| Crystal | Symmetry | Functional | Formation energy from the elements [eV atom⁻¹] |
|---|---|---|---|
| Pb<sub>2</sub>ZnSe<sub>2</sub>Te | Immm | DFT-PBE | -0.38 |